First-principles data

PET-OMat-S (machine-learned potential) predicts that ordered Ge0.2Si0.8C (R3m, rhombohedral) ((0001) biaxial strain, ε∥ = +3%, ε⊥ = 0) has an elastic strain energy of 30.90 meV/atom and a mean biaxial stress (tension positive) of 14.18 GPa.

DFT-PBE gives Cs2RbI3 (I4/mmm) (+1.5% uniaxial strain along [001]) an elastic strain energy of 0.735 meV/atom and a σ (uniaxial, tension positive) of 0.257 GPa.

PET-OMat-S (machine-learned potential) predicts that Cr2Ge6Ti (C222, orthorhombic) ((001) plane strained biaxially by -1.5%) has an elastic strain energy of 4.403 meV/atom and a mean biaxial stress (tension positive) of -3.314 GPa.

r2SCAN+D3(BJ)-ATM gives C6Si5Sn (P3m1, trigonal) (-4.5% [0001] uniaxial strain, lateral dimensions fixed) an elastic strain energy of 39.98 meV/atom and a σ (uniaxial, tension positive) of -26.28 GPa.

vdW-DF-C09 gives wurtzite GaSb (P63mc) (-0.5% biaxial strain in the (0001) plane) an elastic strain energy of 0.586 meV/atom and a mean biaxial stress (tension positive) of -0.643 GPa.

MACE-MPA-0 (machine-learned potential) predicts that ordered Si0.75Sn0.25 (P-4m2, tetragonal) ((001) biaxial strain, ε∥ = +1.6%, ε⊥ = 0) has an elastic strain energy of 5.927 meV/atom and a mean biaxial stress (tension positive) of 2.378 GPa.

DFT-PBEsol gives ordered Cd0.5Zn0.5O (P3m1, trigonal) ((0001) plane strained biaxially by +0.75%) an elastic strain energy of 0.555 meV/atom and a mean biaxial stress (tension positive) of 0.986 GPa.

rigid-ion Morse (force field) gives GeSiO4 (Cmmm) (+2% uniaxial strain along [010]) an elastic strain energy of 4.988 meV/atom and a σ (uniaxial, tension positive) of 8.763 GPa.

PET-OMat-S (machine-learned potential) predicts that Zr2TaCo2Si3 (Cmc21) (+1.6% biaxial strain in the (001) plane, other dimensions held) has an elastic strain energy of 9.135 meV/atom and a mean biaxial stress (tension positive) of 5.939 GPa.

PET-OMat-S (machine-learned potential) predicts that beta-AgLi (Pm-3m, cubic) (uniaxial [110] strain of +1%) has an elastic strain energy of 0.099 meV/atom and a σ (uniaxial, tension positive) of 0.235 GPa.

DFT-PBEsol predicts that ordered In0.5Ga0.5As (P3m1, trigonal) ((0001) plane strained biaxially by -0.8%) has an elastic strain energy of 1.346 meV/atom and a mean biaxial stress (tension positive) of -1.073 GPa.

PET-OMat-S (machine-learned potential) predicts that GeO8Zr3 (I-42m, tetragonal) ((001) plane strained biaxially by -0.8%) has an elastic strain energy of 2.090 meV/atom and a mean biaxial stress (tension positive) of -3.736 GPa.

rev-vdW-DF2 gives AlP2N3 (C2/m) (-0.5% biaxial strain in the (001) plane) an elastic strain energy of 0.223 meV/atom and a mean biaxial stress (tension positive) of -0.289 GPa.

GFN1-xTB (tight binding) gives CoNiSi4 (C2/m, monoclinic) (uniaxial [001] strain of +3%) an elastic strain energy of 2.164 meV/atom and a σ (uniaxial, tension positive) of 1.534 GPa.

PET-OMat-S (machine-learned potential) gives Ga3Al2Sb3Bi2 (R3m) (+1% biaxial strain in the (0001) plane) an elastic strain energy of 1.807 meV/atom and a mean biaxial stress (tension positive) of 0.906 GPa.

GFN1-xTB (tight binding) gives ordered Ge0.125Si0.875 (Pm, monoclinic) (uniaxial [001] strain of +1.2%) an elastic strain energy of 1.216 meV/atom and a σ (uniaxial, tension positive) of 1.458 GPa.

MACE-MPA-0+D3(BJ) (machine-learned potential) gives BiCdClO2 (P21/m, monoclinic) (uniaxial [001] strain of -1%) an elastic strain energy of 0.456 meV/atom and a σ (uniaxial, tension positive) of -0.767 GPa.

DFT (LDA) gives CGe2O2 (I-4m2, tetragonal) ((001) plane strained biaxially by -1%) an elastic strain energy of 2.238 meV/atom and a mean biaxial stress (tension positive) of -3.175 GPa.

DFT-PBE gives cubic perovskite rubidium trifluorozincate ((111) biaxial strain, ε∥ = +1.5%, ε⊥ = 0) an elastic strain energy of 3.152 meV/atom and a mean biaxial stress (tension positive) of 2.224 GPa.

DFT (r2SCAN) predicts that cubic sodium metatantalate ((001) plane strained biaxially by +3%) has an elastic strain energy of 32.90 meV/atom and a mean biaxial stress (tension positive) of 13.57 GPa.

EAM (force field) predicts that Al6CoPt3 (P3m1, trigonal) ((0001) plane strained biaxially by +1.6%) has an elastic strain energy of 3.371 meV/atom and a mean biaxial stress (tension positive) of 2.038 GPa.

r2SCAN+rVV10 gives ordered Hf0.5Zr0.5Se2 (C2/m, monoclinic) ((100) biaxial strain, ε∥ = +1.5%, ε⊥ = 0) an elastic strain energy of 5.071 meV/atom and a mean biaxial stress (tension positive) of 2.069 GPa.

DFT-PBEsol predicts that HgZnS2 (P3m1) (-1.5% uniaxial strain along [11-20]) has an elastic strain energy of 1.045 meV/atom and a σ (uniaxial, tension positive) of -0.898 GPa.

PET-OMat-S (machine-learned potential) predicts that ZrTi3O8 (Cm) (+2.4% biaxial strain in the (100) plane) has an elastic strain energy of 10.41 meV/atom and a mean biaxial stress (tension positive) of 5.125 GPa.